Fe₂Mn(001) surface in I4/mmm, 21.1 Å thick layer by DFT (PBEsol) (remark: doubtful) -> density of states within about 0.2 eV of the Fermi level 1.189 states/eV per atom, spin polarisation near the Fermi level -10.94 %, largest spin moment on one atom 2.100 μB
CuH2 in P42/mnm, (100) surface, 8.3 Å film by DFT-LDA -> density of states within about 0.2 eV of the Fermi level 0.119 states/eV per atom
Si2CGe in Pmc21 by PBE+D3 -> density of states within about 0.2 eV of the Fermi level 0.089 states/eV per atom
CaGa2 in P63/mmc by DFT (PBE) -> density of states within about 0.2 eV of the Fermi level 0.142 states/eV per atom
YTlGe(010) surface in Cmcm, 20.7 Å thick layer by revPBE (remark: doubtful) -> density of states within about 0.2 eV of the Fermi level 0.497 states/eV per atom
NiAgCu₄(010) surface in Cm, 5.5 Å thick layer by DFT (PBE) (remark: doubtful) -> density of states within about 0.2 eV of the Fermi level 0.461 states/eV per atom
4Hb-TaSe2 in P63/mmc, sheet, 2 layers by DFT (r2SCAN) -> density of states within about 0.2 eV of the Fermi level 0.636 states/eV per atom
Nb2VCN2 in I4/mmm, (001) surface, 13.4 Å film by DFT (PBE) -> density of states within about 0.2 eV of the Fermi level 0.557 states/eV per atom
FeCoO₂(110) surface in P4/mmm, 8.5 Å thick layer by DFT (PBEsol) (remark: not the ground state; doubtful) -> density of states within about 0.2 eV of the Fermi level 0.662 states/eV per atom
HfTaC2 in R-3m, (10-10) surface, 5.6 Å film by DFT (PBE) -> density of states within about 0.2 eV of the Fermi level 0.558 states/eV per atom
CoNiGeSi(001) surface in P2₁, 13.6 Å thick layer by r2SCAN+rVV10 -> density of states within about 0.2 eV of the Fermi level 0.447 states/eV per atom
dhcp aluminium(0001) surface, 16.5 Å thick layer by DFT (PBE) -> density of states within about 0.2 eV of the Fermi level 0.427 states/eV per atom